Relaxed structures from a DFT study of Zn at the Σ27 (115)[1-10] symmetric tilt grain boundary in fcc Cu

They can include metastable forms and reference structures, such as a clean host or a free molecule. Learned potentials proposed many of the starting structures, and made any amorphous part.

A slab (Cu215Zn), relaxed in r2SCAN with the first 30 atoms held:
216
Lattice="7.5851 0 0 0 13.1378 0 0 0 37.52" pbc="T T F"
Cu 1.266 6.223 17.369
Cu 3.794 6.223 17.369
Cu 6.323 6.223 17.369
Cu 1.266 12.188 17.697
Cu 3.794 12.188 17.697
Cu 6.323 12.188 17.697
Cu 0.002 4.132 17.846
Cu 2.53 4.132 17.846
Cu 5.058 4.132 17.846
Cu 1.266 9.626 17.923
Cu 3.794 9.626 17.923
Cu 6.323 9.626 17.923
Cu 0.002 1.092 18.563
Cu 2.53 1.092 18.563
Cu 5.058 1.092 18.563
Cu 0.002 7.661 18.952
Cu 2.53 7.661 18.952
Cu 5.058 7.661 18.952
Cu 1.266 3.057 19.593
Cu 3.794 3.057 19.593
Cu 6.323 3.057 19.593
Cu 0.002 10.701 19.669
Cu 2.53 10.701 19.669
Cu 5.058 10.701 19.669
Cu 1.266 5.619 19.819
Cu 3.794 5.619 19.819
Cu 6.323 5.619 19.819
Cu 1.266 12.792 20.146
Cu 3.794 12.792 20.146
Cu 6.323 12.792 20.146
Cu 2.511 5.336 6.495
Cu 5.04 5.336 6.495
Cu 7.568 5.336 6.495
Cu 1.251 9.744 7.046
Cu 3.78 9.744 7.047
Cu 6.308 9.744 7.046
Cu 2.514 2.807 7.162
Cu 5.043 2.807 7.161
Cu 7.571 2.807 7.161
Cu 1.255 0.559 7.466
Cu 3.784 0.559 7.466
Cu 6.312 0.559 7.466
Cu 1.249 7.219 7.537
Cu 3.778 7.219 7.538
Cu 6.306 7.219 7.538
Cu 2.515 11.551 8.202
Cu 5.043 11.551 8.202
Cu 7.571 11.551 8.202
Cu 1.248 4.643 8.419
Cu 3.777 4.643 8.419
Cu 6.305 4.644 8.419
Cu 2.516 8.922 8.934
Cu 5.045 8.922 8.934
Cu 7.573 8.922 8.934
Cu 1.248 2.262 9.216
Cu 3.777 2.261 9.216
Cu 6.305 2.261 9.216
Cu 2.515 6.474 9.625
Cu 5.043 6.474 9.625
Cu 7.572 6.474 9.625
Cu 1.25 13.013 9.818
Cu 3.779 13.013 9.818
Cu 6.307 13.013 9.818
Cu 1.256 10.633 10.334
Cu 3.784 10.633 10.334
Cu 6.313 10.633 10.334
Cu 2.515 4.001 10.492
Cu 5.044 4.001 10.492
Cu 7.572 4.001 10.492
Cu 1.255 8.224 10.974
Cu 3.784 8.224 10.974
Cu 6.312 8.224 10.974
Cu 2.517 1.517 11.255
Cu 5.046 1.517 11.254
Cu 7.574 1.517 11.255
Cu 1.257 5.775 11.681
Cu 3.786 5.775 11.681
Cu 6.314 5.775 11.681
Cu 2.521 12.274 11.888
Cu 5.05 12.274 11.888
Cu 7.578 12.274 11.888
Cu 2.526 9.914 12.443
Cu 5.054 9.914 12.443
Cu 7.583 9.915 12.443
Cu 1.259 3.222 12.522
Cu 3.787 3.222 12.523
Cu 6.315 3.222 12.523
Cu 2.527 7.496 12.996
Cu 5.055 7.496 12.996
Cu 7.583 7.496 12.996
Cu 1.257 0.788 13.369
Cu 3.786 0.788 13.369
Cu 6.314 0.788 13.369
Cu 0 4.985 13.67
Cu 2.528 4.985 13.67
Cu 5.056 4.985 13.67
Cu 1.263 11.583 14.012
Cu 3.791 11.583 14.012
Cu 6.319 11.583 14.012
Cu 1.267 9.148 14.482
Cu 3.795 9.148 14.482
Cu 6.323 9.148 14.482
Cu 2.526 2.526 14.6
Cu 5.055 2.526 14.6
Cu 7.583 2.526 14.6
Cu 1.268 6.678 14.953
Cu 3.797 6.678 14.953
Cu 6.325 6.678 14.953
Cu 2.524 0.13 15.627
Cu 5.052 0.13 15.628
Cu 7.581 0.13 15.627
Cu 1.265 4.364 15.723
Cu 3.793 4.364 15.723
Cu 6.322 4.364 15.724
Cu 0.001 10.745 16.03
Cu 2.529 10.745 16.03
Cu 5.058 10.745 16.03
Cu 0.006 8.187 16.425
Cu 2.534 8.187 16.425
Cu 5.062 8.187 16.425
Cu 1.263 2.101 16.737
Cu 3.791 2.1 16.736
Cu 6.319 2.1 16.737
Cu 1.262 8.668 20.779
Cu 3.791 8.669 20.778
Cu 6.32 8.669 20.778
Cu 0.006 1.618 21.09
Cu 2.535 1.618 21.09
Cu 5.063 1.617 21.09
Cu 0.001 4.176 21.486
Cu 2.53 4.176 21.486
Cu 5.058 4.176 21.485
Cu 1.265 10.931 21.791
Cu 3.794 10.932 21.791
Cu 6.322 10.932 21.791
Cu 2.523 6.698 21.89
Cu 5.051 6.698 21.888
Cu 7.58 6.698 21.89
Cu 1.269 0.109 22.562
Cu 3.795 0.108 22.562
Cu 6.327 0.109 22.562
Cu 2.526 9.094 22.915
Cu 5.054 9.095 22.915
Cu 7.582 9.094 22.915
Cu 1.267 2.579 23.032
Cu 3.796 2.579 23.035
Cu 6.323 2.579 23.035
Cu 1.262 5.013 23.504
Cu 3.792 5.013 23.504
Cu 6.319 5.013 23.504
Cu 0.001 11.553 23.843
Cu 2.528 11.553 23.843
Cu 5.057 11.554 23.843
Cu 1.256 7.357 24.146
Cu 3.785 7.356 24.147
Cu 6.313 7.356 24.146
Cu 0 0.928 24.52
Cu 2.526 0.927 24.52
Cu 5.056 0.926 24.515
Cu 1.259 9.79 24.992
Cu 3.787 9.791 24.992
Cu 6.316 9.791 24.992
Cu 2.525 3.346 25.073
Cu 5.054 3.345 25.078
Cu 7.584 3.346 25.073
Cu 2.521 5.705 25.628
Cu 5.05 5.704 25.63
Cu 7.578 5.705 25.627
Cu 1.258 12.343 25.832
Cu 3.786 12.343 25.832
Cu 6.315 12.343 25.832
Cu 2.517 8.086 26.26
Cu 5.046 8.087 26.26
Cu 7.574 8.086 26.26
Cu 1.256 1.655 26.546
Cu 3.787 1.654 26.537
Cu 6.311 1.655 26.537
Cu 2.516 10.569 27.023
Cu 5.045 10.57 27.023
Cu 7.573 10.569 27.023
Cu 1.255 4.062 27.187
Cu 3.781 4.063 27.187
Cu 6.314 4.063 27.187
Cu 1.25 6.443 27.696
Cu 3.779 6.446 27.695
Cu 6.306 6.446 27.696
Cu 2.516 13.04 27.887
Cu 5.044 13.042 27.886
Cu 7.571 13.04 27.887
Cu 1.25 8.829 28.299
Cu 3.778 8.831 28.299
Cu 6.306 8.831 28.299
Cu 2.518 2.344 28.583
Cu 5.044 2.349 28.578
Cu 7.57 2.345 28.584
Cu 1.248 11.208 29.096
Cu 3.777 11.212 29.096
Cu 6.305 11.212 29.096
Cu 2.519 4.992 29.318
Cu 5.042 4.983 29.312
Cu 7.565 4.992 29.318
Cu 1.248 0.626 29.971
Cu 3.78 0.639 29.979
Cu 6.303 0.64 29.979
Cu 3.787 7.13 30.05
Cu 1.256 7.13 30.05
Cu 6.311 7.131 30.05
Cu 2.516 9.373 30.354
Cu 5.044 9.377 30.354
Cu 7.572 9.373 30.354
Zn 1.25 3.189 30.55
Cu 3.785 3.174 30.468
Cu 6.301 3.174 30.468
Cu 2.512 11.892 31.025
Cu 5.04 11.895 31.025
Cu 7.567 11.892 31.025

A slab (Cu215Zn), relaxed in r2SCAN with the first 30 atoms held:
216
Lattice="7.5851 0 0 0 13.1378 0 0 0 37.52" pbc="T T F"
Cu 1.266 6.223 17.369
Cu 3.794 6.223 17.369
Cu 6.323 6.223 17.369
Cu 1.266 12.188 17.697
Cu 3.794 12.188 17.697
Cu 6.323 12.188 17.697
Cu 0.002 4.132 17.846
Cu 2.53 4.132 17.846
Cu 5.058 4.132 17.846
Cu 1.266 9.626 17.923
Cu 3.794 9.626 17.923
Cu 6.323 9.626 17.923
Cu 0.002 1.092 18.563
Cu 2.53 1.092 18.563
Cu 5.058 1.092 18.563
Cu 0.002 7.661 18.952
Cu 2.53 7.661 18.952
Cu 5.058 7.661 18.952
Cu 1.266 3.057 19.593
Cu 3.794 3.057 19.593
Cu 6.323 3.057 19.593
Cu 0.002 10.701 19.669
Cu 2.53 10.701 19.669
Cu 5.058 10.701 19.669
Cu 1.266 5.619 19.819
Cu 3.794 5.619 19.819
Cu 6.323 5.619 19.819
Cu 1.266 12.792 20.146
Cu 3.794 12.792 20.146
Cu 6.323 12.792 20.146
Cu 2.511 5.335 6.495
Cu 5.04 5.335 6.495
Cu 7.568 5.335 6.495
Cu 1.251 9.744 7.047
Cu 3.779 9.744 7.046
Cu 6.308 9.744 7.046
Cu 2.514 2.807 7.161
Cu 5.042 2.807 7.161
Cu 7.571 2.807 7.161
Cu 1.255 0.559 7.466
Cu 3.783 0.558 7.466
Cu 6.312 0.559 7.466
Cu 1.249 7.219 7.537
Cu 3.777 7.219 7.537
Cu 6.306 7.219 7.537
Cu 2.514 11.551 8.201
Cu 5.043 11.551 8.202
Cu 7.571 11.551 8.201
Cu 1.248 4.643 8.419
Cu 3.776 4.643 8.419
Cu 6.305 4.643 8.419
Cu 2.516 8.922 8.934
Cu 5.044 8.922 8.934
Cu 7.573 8.922 8.934
Cu 1.248 2.261 9.215
Cu 3.776 2.261 9.215
Cu 6.305 2.261 9.215
Cu 2.515 6.474 9.624
Cu 5.043 6.474 9.624
Cu 7.571 6.474 9.624
Cu 1.25 13.013 9.818
Cu 3.779 13.013 9.818
Cu 6.307 13.013 9.818
Cu 1.256 10.633 10.334
Cu 3.784 10.633 10.334
Cu 6.312 10.633 10.334
Cu 2.515 4 10.491
Cu 5.043 4 10.491
Cu 7.571 4 10.491
Cu 1.255 8.224 10.974
Cu 3.784 8.224 10.974
Cu 6.312 8.224 10.974
Cu 2.517 1.517 11.254
Cu 5.045 1.517 11.254
Cu 7.573 1.517 11.254
Cu 1.257 5.775 11.68
Cu 3.786 5.775 11.68
Cu 6.314 5.775 11.68
Cu 2.521 12.274 11.887
Cu 5.049 12.274 11.887
Cu 7.578 12.274 11.887
Cu 2.526 9.914 12.442
Cu 5.054 9.914 12.443
Cu 7.582 9.914 12.442
Cu 1.258 3.222 12.522
Cu 3.787 3.222 12.522
Cu 6.315 3.222 12.522
Cu 2.526 7.495 12.996
Cu 5.055 7.495 12.996
Cu 7.583 7.495 12.996
Cu 1.257 0.788 13.368
Cu 3.785 0.788 13.368
Cu 6.313 0.788 13.369
Cu -0.001 4.985 13.67
Cu 2.528 4.985 13.67
Cu 5.056 4.985 13.67
Cu 1.263 11.582 14.011
Cu 3.791 11.583 14.011
Cu 6.319 11.583 14.011
Cu 1.267 9.148 14.481
Cu 3.795 9.148 14.482
Cu 6.323 9.148 14.482
Cu 2.526 2.526 14.599
Cu 5.054 2.526 14.6
Cu 7.583 2.526 14.599
Cu 1.268 6.678 14.953
Cu 3.797 6.678 14.953
Cu 6.325 6.678 14.953
Cu 2.524 0.13 15.626
Cu 5.052 0.13 15.627
Cu 7.581 0.13 15.626
Cu 1.265 4.364 15.724
Cu 3.793 4.364 15.723
Cu 6.321 4.364 15.724
Cu 0.001 10.745 16.03
Cu 2.529 10.745 16.029
Cu 5.058 10.745 16.03
Cu 0.006 8.187 16.425
Cu 2.534 8.187 16.424
Cu 5.062 8.187 16.424
Cu 1.263 2.1 16.736
Cu 3.791 2.1 16.736
Cu 6.319 2.1 16.737
Cu 1.263 8.669 20.778
Cu 3.791 8.67 20.778
Cu 6.319 8.67 20.778
Cu 0.006 1.617 21.09
Cu 2.535 1.617 21.091
Cu 5.063 1.618 21.09
Cu 0.001 4.177 21.486
Cu 2.529 4.177 21.486
Cu 5.058 4.176 21.484
Cu 1.265 10.932 21.791
Cu 3.793 10.933 21.792
Cu 6.322 10.933 21.792
Cu 2.523 6.699 21.889
Cu 5.051 6.7 21.89
Cu 7.581 6.699 21.889
Cu 1.269 0.109 22.562
Cu 3.798 0.109 22.562
Cu 6.325 0.109 22.562
Cu 2.525 9.095 22.916
Cu 5.054 9.095 22.917
Cu 7.583 9.095 22.916
Cu 1.267 2.579 23.032
Cu 3.795 2.579 23.034
Cu 6.323 2.579 23.034
Cu 1.262 5.015 23.504
Cu 3.791 5.014 23.501
Cu 6.318 5.014 23.5
Cu 0 11.554 23.844
Cu 2.528 11.554 23.845
Cu 5.057 11.552 23.846
Cu 3.784 7.358 24.148
Cu 6.314 7.358 24.147
Cu 1.256 7.358 24.15
Cu 2.526 0.927 24.519
Cu 5.055 0.928 24.519
Cu 7.584 0.927 24.519
Cu 1.259 9.791 24.995
Cu 3.786 9.79 24.995
Cu 6.317 9.79 24.995
Cu 2.526 3.346 25.072
Cu 5.054 3.347 25.074
Cu 7.583 3.345 25.073
Cu 2.522 5.705 25.625
Cu 5.049 5.706 25.625
Cu 7.575 5.705 25.626
Cu 1.258 12.343 25.834
Cu 3.786 12.346 25.833
Cu 6.315 12.346 25.833
Cu 2.516 8.086 26.268
Cu 5.045 8.086 26.26
Cu 7.574 8.086 26.268
Cu 1.255 1.655 26.541
Cu 3.784 1.656 26.541
Cu 6.312 1.657 26.541
Cu 2.518 10.574 27.026
Cu 5.044 10.574 27.022
Cu 7.571 10.574 27.026
Cu 1.255 4.063 27.181
Cu 3.783 4.064 27.183
Cu 6.313 4.064 27.182
Cu 1.249 6.441 27.696
Cu 3.779 6.443 27.697
Cu 6.304 6.444 27.697
Cu 2.515 13.046 27.889
Cu 5.044 13.043 27.889
Cu 7.572 13.045 27.889
Cu 1.249 8.836 28.301
Cu 3.78 8.833 28.299
Cu 6.303 8.833 28.299
Cu 2.516 2.353 28.582
Cu 5.044 2.352 28.581
Cu 7.573 2.353 28.582
Cu 1.248 11.217 29.099
Cu 3.776 11.214 29.098
Cu 6.306 11.214 29.098
Cu 2.518 4.971 29.316
Cu 5.043 4.975 29.315
Cu 7.566 4.971 29.317
Cu 1.249 0.647 29.977
Cu 3.777 0.646 29.977
Cu 6.305 0.646 29.977
Cu 3.798 7.126 30.054
Cu 6.299 7.126 30.054
Zn 1.257 7.094 30.156
Cu 2.519 9.381 30.361
Cu 5.042 9.379 30.357
Cu 7.566 9.382 30.361
Cu 1.251 3.166 30.476
Cu 3.781 3.167 30.474
Cu 6.306 3.166 30.474
Cu 2.511 11.905 31.025
Cu 5.04 11.902 31.023
Cu 7.568 11.904 31.025

A slab (Cu215Zn), relaxed in r2SCAN with the first 30 atoms held:
216
Lattice="7.5851 0 0 0 13.1378 0 0 0 37.52" pbc="T T F"
Cu 1.266 6.223 17.369
Cu 3.794 6.223 17.369
Cu 6.323 6.223 17.369
Cu 1.266 12.188 17.697
Cu 3.794 12.188 17.697
Cu 6.323 12.188 17.697
Cu 0.002 4.132 17.846
Cu 2.53 4.132 17.846
Cu 5.058 4.132 17.846
Cu 1.266 9.626 17.923
Cu 3.794 9.626 17.923
Cu 6.323 9.626 17.923
Cu 0.002 1.092 18.563
Cu 2.53 1.092 18.563
Cu 5.058 1.092 18.563
Cu 0.002 7.661 18.952
Cu 2.53 7.661 18.952
Cu 5.058 7.661 18.952
Cu 1.266 3.057 19.593
Cu 3.794 3.057 19.593
Cu 6.323 3.057 19.593
Cu 0.002 10.701 19.669
Cu 2.53 10.701 19.669
Cu 5.058 10.701 19.669
Cu 1.266 5.619 19.819
Cu 3.794 5.619 19.819
Cu 6.323 5.619 19.819
Cu 1.266 12.792 20.146
Cu 3.794 12.792 20.146
Cu 6.323 12.792 20.146
Cu 2.511 5.336 6.496
Cu 5.039 5.336 6.496
Cu 7.568 5.336 6.496
Cu 1.251 9.744 7.047
Cu 3.779 9.744 7.047
Cu 6.308 9.744 7.047
Cu 2.514 2.807 7.162
Cu 5.042 2.807 7.162
Cu 7.57 2.807 7.162
Cu 1.254 0.559 7.467
Cu 3.783 0.559 7.466
Cu 6.311 0.559 7.467
Cu 1.249 7.219 7.538
Cu 3.777 7.219 7.538
Cu 6.305 7.219 7.538
Cu 2.514 11.551 8.202
Cu 5.043 11.551 8.202
Cu 7.571 11.551 8.202
Cu 1.248 4.643 8.419
Cu 3.776 4.643 8.419
Cu 6.304 4.643 8.419
Cu 2.516 8.922 8.935
Cu 5.044 8.922 8.935
Cu 7.572 8.922 8.935
Cu 1.248 2.261 9.216
Cu 3.776 2.261 9.216
Cu 6.304 2.261 9.216
Cu 2.515 6.474 9.625
Cu 5.043 6.474 9.625
Cu 7.571 6.474 9.625
Cu 1.25 13.013 9.819
Cu 3.779 13.013 9.818
Cu 6.307 13.013 9.819
Cu 1.255 10.633 10.334
Cu 3.784 10.633 10.334
Cu 6.312 10.633 10.334
Cu 2.514 4.001 10.492
Cu 5.043 4 10.492
Cu 7.571 4 10.492
Cu 1.255 8.224 10.974
Cu 3.783 8.224 10.974
Cu 6.312 8.224 10.974
Cu 2.517 1.517 11.255
Cu 5.045 1.517 11.255
Cu 7.573 1.517 11.255
Cu 1.257 5.775 11.681
Cu 3.785 5.775 11.681
Cu 6.313 5.775 11.681
Cu 2.521 12.274 11.888
Cu 5.049 12.274 11.888
Cu 7.578 12.274 11.888
Cu 2.525 9.914 12.443
Cu 5.054 9.914 12.443
Cu 7.582 9.914 12.443
Cu 1.258 3.222 12.523
Cu 3.787 3.222 12.523
Cu 6.315 3.222 12.522
Cu 2.526 7.496 12.996
Cu 5.055 7.496 12.996
Cu 7.583 7.496 12.996
Cu 1.257 0.788 13.369
Cu 3.785 0.788 13.369
Cu 6.313 0.788 13.369
Cu 2.528 4.985 13.67
Cu 5.056 4.985 13.671
Cu 7.584 4.985 13.67
Cu 1.263 11.583 14.012
Cu 3.791 11.582 14.012
Cu 6.319 11.583 14.012
Cu 1.266 9.148 14.482
Cu 3.795 9.148 14.482
Cu 6.323 9.148 14.482
Cu 2.526 2.526 14.6
Cu 5.054 2.526 14.6
Cu 7.583 2.526 14.6
Cu 1.268 6.678 14.954
Cu 3.796 6.678 14.953
Cu 6.324 6.678 14.954
Cu 2.524 0.13 15.627
Cu 5.052 0.13 15.627
Cu 7.581 0.13 15.626
Cu 1.265 4.364 15.724
Cu 3.793 4.364 15.724
Cu 6.321 4.364 15.724
Cu 0.001 10.745 16.03
Cu 2.529 10.745 16.03
Cu 5.058 10.745 16.031
Cu 0.005 8.187 16.425
Cu 2.534 8.187 16.425
Cu 5.062 8.187 16.425
Cu 1.263 2.1 16.736
Cu 3.791 2.1 16.737
Cu 6.319 2.1 16.737
Cu 1.262 8.668 20.779
Cu 3.791 8.668 20.781
Cu 6.32 8.668 20.779
Cu 0.006 1.617 21.09
Cu 2.534 1.617 21.091
Cu 5.063 1.617 21.09
Cu 0.001 4.176 21.486
Cu 2.529 4.176 21.486
Cu 5.058 4.176 21.485
Cu 1.266 10.932 21.791
Cu 3.793 10.932 21.789
Cu 6.321 10.932 21.79
Cu 2.524 6.698 21.89
Cu 5.052 6.698 21.89
Cu 7.581 6.698 21.89
Cu 1.268 0.108 22.563
Cu 3.797 0.108 22.561
Cu 6.325 0.108 22.562
Cu 2.525 9.095 22.917
Cu 5.056 9.095 22.917
Cu 7.583 9.097 22.918
Cu 1.266 2.578 23.034
Cu 3.795 2.578 23.032
Cu 6.323 2.578 23.033
Cu 1.262 5.013 23.503
Cu 3.791 5.012 23.503
Cu 6.319 5.012 23.504
Cu 0 11.552 23.842
Cu 2.53 11.553 23.844
Cu 5.055 11.553 23.844
Cu 1.256 7.358 24.147
Cu 3.785 7.356 24.147
Cu 6.314 7.357 24.147
Cu 2.528 0.925 24.518
Cu 5.055 0.925 24.518
Cu 7.584 0.925 24.52
Cu 1.258 9.793 24.998
Cu 3.787 9.789 24.991
Cu 6.317 9.793 24.998
Cu 2.526 3.343 25.072
Cu 5.054 3.343 25.071
Cu 7.582 3.344 25.072
Cu 2.52 5.705 25.626
Cu 5.049 5.705 25.626
Cu 7.577 5.705 25.626
Cu 1.258 12.342 25.832
Cu 3.786 12.343 25.839
Cu 6.314 12.342 25.832
Cu 2.517 8.086 26.261
Cu 5.045 8.086 26.261
Cu 7.574 8.086 26.262
Cu 1.256 1.653 26.54
Cu 3.784 1.651 26.542
Cu 6.312 1.653 26.54
Cu 2.519 10.568 27.024
Cu 5.042 10.568 27.024
Cu 7.572 10.571 27.035
Cu 1.255 4.063 27.178
Cu 3.784 4.064 27.177
Cu 6.312 4.063 27.179
Cu 1.249 6.442 27.695
Cu 3.778 6.442 27.696
Cu 6.306 6.442 27.695
Cu 2.512 13.041 27.895
Cu 5.045 13.041 27.895
Cu 7.571 13.04 27.892
Cu 1.251 8.827 28.301
Cu 3.778 8.829 28.302
Cu 6.304 8.827 28.301
Cu 2.517 2.356 28.577
Cu 5.043 2.355 28.577
Cu 7.572 2.353 28.579
Cu 1.25 11.208 29.105
Cu 3.776 11.212 29.099
Cu 6.303 11.209 29.106
Cu 2.514 4.977 29.31
Cu 5.042 4.976 29.31
Cu 7.571 4.979 29.309
Cu 1.253 0.662 29.982
Cu 3.777 0.652 29.975
Cu 6.3 0.661 29.982
Cu 1.259 7.118 30.049
Cu 3.786 7.121 30.049
Cu 6.312 7.118 30.048
Cu 7.571 9.354 30.349
Cu 2.516 9.368 30.357
Cu 5.041 9.368 30.358
Cu 1.25 3.175 30.469
Cu 3.779 3.171 30.469
Cu 6.308 3.175 30.469
Cu 2.516 11.911 31.026
Cu 5.034 11.911 31.026
Zn 7.568 11.92 31.114

A slab (Cu215Zn), relaxed in r2SCAN with the first 30 atoms held:
216
Lattice="7.5851 0 0 0 13.1378 0 0 0 37.52" pbc="T T F"
Cu 1.266 6.223 17.369
Cu 3.794 6.223 17.369
Cu 6.323 6.223 17.369
Cu 1.266 12.188 17.697
Cu 3.794 12.188 17.697
Cu 6.323 12.188 17.697
Cu 0.002 4.132 17.846
Cu 2.53 4.132 17.846
Cu 5.058 4.132 17.846
Cu 1.266 9.626 17.923
Cu 3.794 9.626 17.923
Cu 6.323 9.626 17.923
Cu 0.002 1.092 18.563
Cu 2.53 1.092 18.563
Cu 5.058 1.092 18.563
Cu 0.002 7.661 18.952
Cu 2.53 7.661 18.952
Cu 5.058 7.661 18.952
Cu 1.266 3.057 19.593
Cu 3.794 3.057 19.593
Cu 6.323 3.057 19.593
Cu 0.002 10.701 19.669
Cu 2.53 10.701 19.669
Cu 5.058 10.701 19.669
Cu 1.266 5.619 19.819
Cu 3.794 5.619 19.819
Cu 6.323 5.619 19.819
Cu 1.266 12.792 20.146
Cu 3.794 12.792 20.146
Cu 6.323 12.792 20.146
Cu 2.511 5.337 6.495
Cu 5.039 5.337 6.495
Cu 7.567 5.337 6.495
Cu 1.25 9.745 7.046
Cu 3.779 9.745 7.046
Cu 6.307 9.745 7.046
Cu 2.513 2.808 7.16
Cu 5.042 2.808 7.16
Cu 7.57 2.808 7.16
Cu 1.254 0.56 7.465
Cu 3.783 0.56 7.465
Cu 6.311 0.56 7.466
Cu 1.248 7.22 7.537
Cu 3.777 7.221 7.537
Cu 6.305 7.221 7.537
Cu 2.514 11.552 8.201
Cu 5.042 11.552 8.201
Cu 7.571 11.552 8.201
Cu 1.247 4.645 8.419
Cu 3.776 4.645 8.419
Cu 6.304 4.645 8.419
Cu 2.515 8.924 8.934
Cu 5.044 8.923 8.934
Cu 7.572 8.924 8.934
Cu 1.247 2.262 9.215
Cu 3.776 2.262 9.215
Cu 6.304 2.263 9.215
Cu 2.514 6.476 9.624
Cu 5.043 6.476 9.624
Cu 7.571 6.476 9.624
Cu 1.25 13.014 9.818
Cu 3.778 13.014 9.818
Cu 6.306 13.014 9.818
Cu 1.255 10.634 10.334
Cu 3.784 10.634 10.334
Cu 6.312 10.634 10.334
Cu 2.514 4.002 10.491
Cu 5.043 4.002 10.491
Cu 7.571 4.002 10.491
Cu 1.255 8.225 10.973
Cu 3.783 8.225 10.974
Cu 6.311 8.225 10.973
Cu 2.517 1.518 11.254
Cu 5.045 1.518 11.254
Cu 7.573 1.518 11.254
Cu 1.257 5.776 11.68
Cu 3.785 5.776 11.68
Cu 6.313 5.776 11.68
Cu 2.521 12.275 11.887
Cu 5.049 12.275 11.888
Cu 7.577 12.275 11.887
Cu 2.525 9.915 12.443
Cu 5.054 9.915 12.443
Cu 7.582 9.915 12.442
Cu 1.258 3.222 12.522
Cu 3.786 3.223 12.522
Cu 6.315 3.223 12.522
Cu 2.526 7.497 12.996
Cu 5.054 7.497 12.996
Cu 7.583 7.497 12.996
Cu 1.257 0.789 13.369
Cu 3.785 0.789 13.369
Cu 6.313 0.789 13.369
Cu 2.528 4.986 13.67
Cu 5.056 4.986 13.67
Cu 7.584 4.986 13.67
Cu 1.262 11.584 14.012
Cu 3.791 11.583 14.012
Cu 6.319 11.583 14.012
Cu 1.266 9.149 14.482
Cu 3.795 9.149 14.482
Cu 6.323 9.149 14.482
Cu 2.526 2.527 14.6
Cu 5.054 2.527 14.6
Cu 7.582 2.527 14.6
Cu 1.268 6.678 14.953
Cu 3.796 6.679 14.953
Cu 6.324 6.679 14.953
Cu 2.524 0.13 15.627
Cu 5.052 0.13 15.627
Cu 7.58 0.13 15.627
Cu 1.264 4.364 15.723
Cu 3.793 4.364 15.723
Cu 6.321 4.364 15.723
Cu 0.001 10.746 16.03
Cu 2.529 10.746 16.03
Cu 5.058 10.746 16.03
Cu 0.006 8.187 16.425
Cu 2.534 8.187 16.425
Cu 5.062 8.187 16.425
Cu 1.263 2.101 16.737
Cu 3.791 2.101 16.737
Cu 6.319 2.101 16.737
Cu 1.262 8.668 20.779
Cu 3.791 8.668 20.779
Cu 6.32 8.668 20.779
Cu 0.006 1.617 21.091
Cu 2.534 1.617 21.091
Cu 5.063 1.617 21.091
Cu 0.001 4.176 21.486
Cu 2.529 4.177 21.486
Cu 5.058 4.177 21.486
Cu 1.265 10.932 21.791
Cu 3.793 10.931 21.789
Cu 6.321 10.932 21.79
Cu 2.523 6.699 21.891
Cu 5.052 6.699 21.891
Cu 7.58 6.698 21.89
Cu 1.268 0.108 22.563
Cu 3.797 0.108 22.562
Cu 6.325 0.108 22.563
Cu 2.526 9.095 22.917
Cu 5.054 9.095 22.917
Cu 7.582 9.095 22.916
Cu 1.266 2.579 23.034
Cu 3.795 2.579 23.033
Cu 6.323 2.579 23.034
Cu 1.262 5.014 23.505
Cu 3.79 5.015 23.504
Cu 6.319 5.014 23.505
Cu 0 11.55 23.843
Cu 2.53 11.551 23.842
Cu 5.055 11.551 23.842
Cu 1.256 7.358 24.15
Cu 6.313 7.358 24.15
Cu 3.785 7.358 24.151
Cu 2.528 0.926 24.519
Cu 5.054 0.926 24.52
Cu 7.583 0.927 24.52
Cu 1.259 9.791 24.997
Cu 3.787 9.791 24.997
Cu 6.315 9.79 24.997
Cu 2.527 3.346 25.072
Cu 5.053 3.346 25.072
Cu 7.583 3.346 25.073
Cu 2.52 5.705 25.629
Cu 5.049 5.706 25.629
Cu 7.577 5.705 25.629
Cu 1.263 12.338 25.828
Cu 3.786 12.342 25.836
Cu 6.309 12.338 25.828
Cu 2.517 8.086 26.267
Cu 5.045 8.086 26.267
Cu 7.574 8.083 26.266
Cu 1.261 1.662 26.541
Cu 3.784 1.652 26.545
Cu 6.307 1.661 26.542
Cu 2.518 10.565 27.033
Cu 5.043 10.565 27.033
Cu 7.573 10.555 27.03
Cu 1.256 4.064 27.182
Cu 3.784 4.061 27.182
Cu 6.312 4.064 27.183
Cu 1.25 6.441 27.7
Cu 3.778 6.442 27.7
Cu 6.306 6.441 27.7
Cu 2.525 13.037 27.902
Cu 5.037 13.038 27.902
Zn 7.573 13.04 27.915
Cu 1.25 8.82 28.31
Cu 3.778 8.825 28.31
Cu 6.305 8.82 28.311
Cu 2.518 2.352 28.59
Cu 5.043 2.353 28.59
Cu 7.573 2.368 28.594
Cu 1.257 11.188 29.118
Cu 3.778 11.203 29.114
Cu 6.298 11.189 29.118
Cu 2.515 4.976 29.314
Cu 5.041 4.976 29.314
Cu 7.571 4.982 29.316
Cu 3.779 0.645 29.991
Cu 1.258 0.666 30.019
Cu 6.299 0.667 30.018
Cu 1.256 7.116 30.058
Cu 3.784 7.116 30.055
Cu 6.311 7.115 30.058
Cu 2.517 9.36 30.37
Cu 5.041 9.36 30.369
Cu 7.572 9.359 30.367
Cu 1.252 3.183 30.483
Cu 3.779 3.171 30.48
Cu 6.306 3.184 30.482
Cu 2.514 11.901 31.037
Cu 5.039 11.901 31.037
Cu 7.569 11.907 31.029
